Computed values

Si at the Ru(0001)/N-terminated wurtzite AlN(000-1) coincidence interface, one solute atom per 0.76 nm², matched at 4:3 surface cells, rotated by 30°, AlN strained by 0.5% and 0.5% by r²SCAN (remark: not checked against measurements; an idealized interface, with no sites tried inside the AlN) → solute segregation energy to the free Ru fracture surface relative to a substitutional site in bulk Ru (negative if bound) -1.17 eV
Cl at the (10-12)[1-210] symmetric tilt grain boundary in hcp Ru, one solute atom per 0.69 nm² by r²SCAN (remark: not checked against measurements) → surface segregation energy from a substitutional site in bulk Ru, solute at its most stable site on either fracture surface (negative if bound) -6.54 eV
cobalt at the coincidence-lattice interface between Ru(0001) and the N-terminated (0001) face of WC-type TaN, one solute atom per 1.01 nm², matched at 16:13 surface cells, rotated by 13.9°, TaN strained by 2.2% and 2.2% by r²SCAN (remark: not checked against measurements; an idealized interface, with no sites tried inside the TaN; the fracture surfaces are metastable) → solute segregation energy to the free Ru fracture surface relative to a substitutional site in bulk Ru (negative if bound) -0.41 eV
Mg at the coincidence interface of Ru(0001) with β-Si3N4(0001), one solute atom per 1.58 nm², matched at 25:3 surface cells, rotated by 30°, Si3N4 strained by 2.6% and 2.6% by r²SCAN (remark: not checked against measurements; an idealized interface, with no sites tried inside the Si3N4) → solute segregation energy to the free Ru fracture surface relative to a substitutional site in bulk Ru (negative if bound) -1.89 eV
Ta at the coincidence interface of Ru(0001) with Si-terminated 3C-SiC(111), one solute atom per 0.76 nm², matched at 4:3 surface cells, rotated by 30°, SiC strained by 1.4% and 1.4% by r²SCAN (remark: not checked against measurements; an idealized interface, with no sites tried inside the SiC; a lower, rearranged form on a fracture surface isn't counted) → solute segregation energy to the free Ru fracture surface relative to a substitutional site in bulk Ru (negative if bound) -0.40 eV